First-principles data

- niobium(IV) selenide (P6_3/mmc): OFR2 electronic DOS in a window of about ±0.4 eV centered on the Fermi energy 0.633 states/eV per atom
- Bi1 Hf6 Pt1 (Pm-3): HSE06 electronic DOS in a window of about ±0.4 eV centered on the Fermi energy 0.592 states/eV per atom
- RhCu3Ga3 (P63/m): HSE06 electronic DOS in a window of about ±0.4 eV centered on the Fermi energy 0.288 states/eV per atom
- Ir2 La2 Ni1 (C2/m), Pt-on-Ir substitution (Pt_Ir), 1 in 12: HISS electronic DOS in a window of about ±0.4 eV centered on the Fermi energy 0.401 states/eV per atom